Computed values

Crystal  Space group  Method  Superconducting temperature by anisotropic Eliashberg theory in r2SCAN [K]  experimental value
InZn10Ca  No. 141  anisotropic Eliashberg theory in r²SCAN  0.0  -
rock-salt titanium carbide  -  anisotropic Eliashberg theory in r²SCAN  0.0  superconducting temperature 1.1 K (rock salt)
Cs2Fr2Se  No. 166  anisotropic Eliashberg theory in r²SCAN  0.0  -
Sc3Ti5C8  R-3m  anisotropic Eliashberg theory in r²SCAN  0.5  -
CrB-type PtTh  -  anisotropic Eliashberg theory in r²SCAN  0.0  superconducting temperature 0.44 K (B_f)
Ti8C2N  C2/m  anisotropic Eliashberg theory in r²SCAN  0.4  -
Pb2PtZr6  No. 189  anisotropic Eliashberg theory in r²SCAN  1.2  -
zirconium monoarsenide (ZrAs)  No. 225  anisotropic Eliashberg theory in r²SCAN  7.9  -
MoVTi2C4  No. 194  anisotropic Eliashberg theory in r²SCAN  0.8  -
niobium monocarbide (NbC)  No. 194  anisotropic Eliashberg theory in r²SCAN  11.7  NbC (B1 (NaCl), Fm-3m): superconducting temperature 11.1 K (maximum reported, may be off-stoichiometric)
NbTi2CN2  No. 164  anisotropic Eliashberg theory in r²SCAN  7.6  -
Ga3Cu4Ge  No. 146  anisotropic Eliashberg theory in r²SCAN  2.8  -
W2V9TiSi4  No. 115  anisotropic Eliashberg theory in r²SCAN  15.0  -
PtScSi  No. 62  anisotropic Eliashberg theory in r²SCAN  0.3  -
Ir2La6O  No. 14  anisotropic Eliashberg theory in r²SCAN  1.0  -
Sm3Bi7  Immm  anisotropic Eliashberg theory in r²SCAN  2.8  -
SnAu5  No. 155  anisotropic Eliashberg theory in r²SCAN  0.9  superconducting temperature 1.1 K
HfScC2  No. 166  anisotropic Eliashberg theory in r²SCAN  1.5  -
Ac3ThBi4  C2/m  anisotropic Eliashberg theory in r²SCAN  0.0  -
TiZr5N6  No. 12  anisotropic Eliashberg theory in r²SCAN  14.5  -
Ho2CsTe3  No. 160  anisotropic Eliashberg theory in r²SCAN  0.0  -
Zn4GaAl7  P3m1  anisotropic Eliashberg theory in r²SCAN  1.5  -
InNb5Zr2  No. 123  anisotropic Eliashberg theory in r²SCAN  12.2  -
Ti4SiN3  No. 166  anisotropic Eliashberg theory in r²SCAN  3.9  -